Calculated properties

optB86b-vdW on r2SCAN geometries predicts that Mg impurity in molybdenum monocarbide (P6̄m2, No. 187) (chemical-potential range limited by precipitation of the pure elements or by vacancies forming spontaneously, without other compounds as competing phases) (remark: not checked against measurements) has an equilibrium activation energy of diffusion as an interstitial, from its most stable site (Mo-rich) of 5.84 eV and an equilibrium activation energy of diffusion as an interstitial, from its most stable site (C-rich) of 6.29 eV.
DD-r2SCAN gives O_N in h-boron nitride (P6₃/mmc, No. 194) (spin-polarized, total moment 0 μB at charge state +1 and 1 μB at charge state 0) a mass-weighted displacement ΔQ between the charge states (+1/0) of 2.02 amu^½ Å and a largest displacement of an atom between the charge states (+1/0) of 0.37 Å.
r2SCAN+rVV10 predicts that SiH2(NEt2)2 adsorbed on bare Cu2O(111) (coverage 0.81 per nm², intact) (remark: not checked against measurements; at best metastable, as a reacted form is lower in r2SCAN+rVV10) has an adsorption energy (negative if bound) of -1.92 eV.
HSE predicts that an O atom (bonded to 1 H at 0.99 Å, 1 Ga at 1.91 Å and 1 Zn at 1.98 Å; bonded to the added H; 1.5 Å into the amorphous InGaZnO4 from the interface) at Fe on Ga's site with added H (charge +1; spin moment 5 μB; 1.6 Å into the amorphous InGaZnO4 from the interface) in a stack of a-Al₂O₃/a-InGaZnO₄ stack (remark: one small model of the interface) has an intrinsic-atomic-orbital (IAO) charge of O (ground state) of -0.85 e.
HSE gives Cl_O in amorphous In-Ga-Zn-O (In:Ga:Zn = 4:2:3) (O site, defect-free cell: d(O–Ga) = 1.82 Å, d(O–Zn) = 1.97, 2.02 Å, d(O–In) = 2.26 Å) (remark: a learned potential made the glass; not checked against measurements; one site in one model; includes a lasting rearrangement of the glass) a Fermi level, counted upwards from the conduction band minimum, at which the ion takes two electrons and parts into a neutral O vacancy and a distant ion (charge +1) of 0.28 eV.
r²SCAN predicts that an ordered alloy with titanium at a site fraction x = 1/16 on the copper sublattice of copper (Fm3̄m, No. 225) (charge-neutral Cu₁₅Ti supercell (Im-3m) under uniaxial tensile stress along [110]) (remark: not checked against measurements; earlier instabilities weren't tested) has an ideal tensile strength (first peak of the true stress) of 4.46 GPa, an engineering tensile strain at the peak stress of 6.2 % and a change in the ideal tensile strength from the pure host's of -17.9 %.
LAK on r2SCAN geometries predicts that an O atom (bonded to 1 In, 1 Ga and 2 Zn; 3.03 Å from the defect) at an O vacancy holding one H (charge -1; as H on metal; the missing O was bonded to 3 In and 1 Zn; nearest metals In at 1.8 Å, In at 2.1 Å, Zn at 2.2 Å, In at 2.3 Å and Ga at 3.2 Å) in amorphous In-Ga-Zn-O (In:Ga:Zn = 2:1:1) (remark: such values missed their lab check; a learned potential made the glass; it may ionize in a larger cell; metals trap two of the electrons, and in HSE06 such forms are almost never as stable as charge +1) has a quadrupole coupling C_Q of ¹⁷O of 4.31 MHz.
r²SCAN predicts that F_O–Hᵢ in alpha-tin monoxide (charge 0, C2 but nearly C2v symmetry, local vibrational mode: the 2nd highest of 3) has a share of the mode's kinetic energy (on the defect's H) of 0.95, a share of the mode's kinetic energy (on the defect's F) of 0.03 and an angle of the motion from the c axis (for the defect's H) of 1 degrees.
optB86b-vdW predicts that 1L AlTe (GaSe type) on polar 1L In₂S₃ (α-In₂Se₃ type) (with 1×1 on 1×1 cells and the polar layer strained to fit, dipole of the polar layer oriented away from GaSe-type AlTe, placed on its sixfold side) (remark: not checked against measurements; rough, as the gap is nearly or fully closed; sensitive to the choice of valence shells) has an interlayer binding energy of 22.51 meV/Å² and an interlayer spacing between the facing atomic planes of 2.940 Å.
transition-state theory on ωB97M-V//r2SCAN+rVV10 predicts that the reaction (O)2InMe* + H2O → (O)2In(OH)* + CH4 (co-reactant's ligand exchange; following O-H* + InMe3 → O-InMe2* + CH4 and then O-H* + O-InMe2* → (O)2InMe* + CH4; the grafted In is bonded to three O of the surface) on hydroxylated bixbyite In2O3(111), with 3.4 bridging OH per nm² (1.78 nm² cell) (remark: r2SCAN+rVV10 missed its lab check on barriers; the barrier may be largely the molecule's release from another site) has a log10 of the rate of crossing the barrier in s⁻¹ (from the gas at 1 Torr, per free site, 100 °C) of -12.5, a log10 of the rate of crossing the barrier in s⁻¹ (from the gas at 1 Torr, per free site, 200 °C) of -9.4, a log10 of the rate of crossing the barrier in s⁻¹ (from the gas at 1 Torr, per free site, 300 °C) of -7.3, a log10 of the rate of crossing the barrier in s⁻¹ (from the gas at 1 Torr, per free site, 400 °C) of -5.9, a log10 of the rate constant of crossing the barrier in s⁻¹ (from the adsorbed state, 100 °C) of -12.3 and a log10 of the rate constant of crossing the barrier in s⁻¹ (from the adsorbed state, 200 °C) of -6.8.
harmonic transition-state theory on r2SCAN+rVV10//rev-vdW-DF2 gives the reaction cyclo[CH(SiI2)CHCHCHCH]* → (Cp)* + SiI2* on Sc/Si-terminated ScSi(010) (axes c < a < b) (remark: the same calculation in rev-vdW-DF2 missed its lab check on barriers; a reactant or product has no intact minimum; further bonds break past the saddle) a log10 of the forward rate constant in s⁻¹ (200 °C) of 7.5, a log10 of the forward rate constant in s⁻¹ (300 °C) of 8.5 and a log10 of the forward rate constant in s⁻¹ (400 °C) of 9.2.
r2SCAN+rVV10 on r2SCAN geometries gives an extra Rh atom in amorphous SiOₓ with x = 1.75 (charge 0, mean over cells' lowest sites) (remark: not checked against measurements; the glass is a bond-switching model) a solution energy (against bulk Rh) of 2.35 eV and a solution energy (against a free Rh atom) of -3.44 eV.
GGA-PBEsol predicts that Ca-doped polar orthorhombic HfO₂ (Pca2₁) with Ca on 6.25% of cation sites and charge-compensating vacancies on 3.12% of O sites (epitaxially strained to the (001) plane of the polar phase at 0% biaxial strain, in its own lowest-energy orientation, single Hf₃₀Ca₂O₆₂ SQS) (remark: not checked against measurements) has a calculated band gap (counting any defect levels) of 3.60 eV.
r²SCAN gives an O atom (bonded to 1 In and 2 Ga; 3.60 Å from the defect) at an O vacancy with one H 2.9 Å away (charge -1; as H on metal; the missing O was bonded to 4 Ga; the metals nearest to the vacant site are Ga at 1.4 Å, Ga at 1.5 Å, Ga at 2.4 Å, Ga at 3.5 Å and Ga at 3.8 Å) in amorphous In-Ga oxide (In:Ga = 1:5) (remark: not checked against measurements; a learned potential made the glass; metals trap two of the electrons, and in HSE06 such forms are almost never as stable as charge +1; without the cell's charged background, about 0.2 eV higher per unit of positive charge; with the core hole its sign may differ) an initial-state O 1s binding-energy shift (relative to its element's mean in the defect-free film) of 0.03 eV and an initial-state O 1s binding-energy shift (relative to the same atom without the defect) of -0.11 eV.
r²SCAN gives an O atom (bonded to 2 In and 1 Ga at 1.92 to 2.14 Å) in amorphous In-Ga oxide (In:Ga = 2:1) (defect-free, quenched sample 3) (remark: such values missed their lab check; a learned potential made the glass) a quadrupole coupling C_Q of ¹⁷O of 3.55 MHz and a field-gradient asymmetry η of 0.25.
ωB97M-V/SMD//B3LYP-D4 predicts that the aqueous cleavage of the Si-B bond of SiH2(OH)-BH3⁻ (a cluster model of boron-doped silicon) by F⁻ with NH4⁺ (3 further explicit waters, etchant at 1 mol/L, its parts already together, direct path with no adduct) (remark: this method missed its lab check) has an electronic energy of the reactant complex relative to the separated reactants of -40.3 kJ/mol, an electronic energy of the first transition state relative to the separated reactants (2 H transfers) of 74.6 kJ/mol, an electronic energy of the first intermediate relative to the separated reactants (with the bond whole) of 3.8 kJ/mol, an electronic energy of the second transition state relative to the separated reactants (2 H transfers) of 25.7 kJ/mol, an electronic energy of the second intermediate relative to the separated reactants (with the bond whole) of -8.0 kJ/mol and an electronic energy of the third transition state relative to the separated reactants (Si-F forms and Si-B breaks) of 5.5 kJ/mol.
detailed balance with unit sticking on r2SCAN+rVV10//rev-vdW-DF2 gives Al(CH3CH(CH2)CH3)2(acac) adsorbed on Al/Ru-terminated RuAl(110) (acac: acetylacetonate) (remark: the same calculation in rev-vdW-DF2 missed its lab check on binding energies; the slab's lower magnetic state isn't used) a log10 of the desorption rate constant in s⁻¹ (200 °C) of -10.1, a log10 of the desorption rate constant in s⁻¹ (300 °C) of -4.5 and a log10 of the desorption rate constant in s⁻¹ (400 °C) of -0.5.
r2SCAN-D4/SMD//B3LYP-D4 gives the cleavage of the Al–O bond by aqueous F⁻ in the AlCl₂(H₂O)-OAl(OH)₂(H₂O) cluster model of Al₂O₃ (with 3 extra explicit water molecules and 1 M etchant, route where the new group first attaches to the metal) (remark: this method missed its lab check; the metal has fewer neighbors than in many solids, so may react far more easily than its film; the metal may hold too few waters; ωB97M-V's barriers on metals are below measured ones; forms with a further bridge, which can be much lower, were left out) a Gibbs energy barrier at 25 °C (largest rise from the reactants or any minimum reached first) of 45.1 kJ/mol and a log10 of the Eyring rate per bond in s⁻¹ (25 °C, 1 mol/L of etchant) of 4.9.
r²SCAN predicts that vacancy-assisted Pd migration in molybdenum mononitride (Pnma, No. 62) (on the Mo site, paired with a V_Mo, axes b < c < a) (remark: a structure wasn't relaxed in its final electronic state) has a Bader charge of Pd (in the lowest state) of 0.51 e, a magnetic moment of Pd (in the lowest state) of 0 μB, a relaxation volume (in the lowest state) of -2.3 Å³ and a shortest Pd-N distance (in the lowest state) of 2.05 Å.
transition-state theory on r2SCAN+rVV10 gives a single Pt adatom at a B step (with a triangular microfacet) of Ir(111) (remark: this method missed its lab check on barriers; the program warned about an electronic state; the prefactor is assumed, and may be tenfold off) a rate per path of descending the step by exchange (25 °C) of 2.4e-05 s⁻¹, a rate per path of descending the step by exchange (100 °C) of 0.059 s⁻¹, a rate per path of descending the step by exchange (250 °C) of 420 s⁻¹ and a rate per path of descending the step by exchange (400 °C) of 58000 s⁻¹.
optB88-vdW//rev-vdW-DF2 predicts that the reaction SiH₂Cl₂* → SiHCl₂* + H* on Si-terminated TaSi₂(101̄2) precovered with 7.9 CH₃O per nm² (lateral cell area: 1.53 nm²) (remark: the same calculation in rev-vdW-DF2 missed its lab check on clean surfaces' barriers; the surface itself rearranges; the layer rearranges into a lower form than its reference; an adsorbed state may be short-lived; it may split as it lands; the layer has a lower arrangement that the search missed; counts from the reactant's rearranged layer; the top may be too high, as its layer is in a higher form than the reactant's; the search may have missed a lower arrangement of the layer; may include a further rebuilding of the surface; the barrier may be too low, as DFT didn't follow the whole path) has an activation barrier from the adsorbed reactant of 0.75 eV.
collision theory for hard spheres 5 Å across gives gas-phase ligand exchange between ReCl₅ and AlI₃ to form ReCl₄I and AlClI₂ (remark: not checked against measurements; no saddle was found, and the real rate may be far lower) a log10 of an upper bound on the rate constant in cm³ molecule⁻¹ s⁻¹ (100 °C, high-pressure limit) of -9.8, a log10 of an upper bound on the rate constant in cm³ molecule⁻¹ s⁻¹ (200 °C, high-pressure limit) of -9.7, a log10 of an upper bound on the rate constant in cm³ molecule⁻¹ s⁻¹ (300 °C, high-pressure limit) of -9.7 and a log10 of an upper bound on the rate constant in cm³ molecule⁻¹ s⁻¹ (400 °C, high-pressure limit) of -9.7.
r2SCAN+rVV10 predicts that the ligand transfer Cl* + Hdmae → dmae* + HCl (dmae = 2-dimethylaminoethoxide), which hands dmae to a top Cu atom (originally bonded to 3 Cl) on CuCl surface with (110) orientation (A = 1.60 nm² per surface cell) (remark: this method missed its lab check on barriers; a bond has opened before the start, over an unknown barrier; a lower path may exist; other bonds change too; the product has a lower form; the saddle may be that of another motion; the whole slab distorted, so it may not be the real surface) has an overall barrier (largest rise from any state to a later one, desorption included) of 2.15 eV.
dielectric-dependent range-separated hybrid r2SCAN predicts that CH occupying one S site in an unsupported 1T-phase ZrS₂ monolayer (remark: the defect holds the carrier little better than the perfect sheet does; such values missed their lab check) has a transition level above valence band (+2/+1) of 0.04 eV, a transition level below conduction band (+2/+1) of 2.82 eV and a transition level relative to the vacuum level (+2/+1) of -7.46 eV.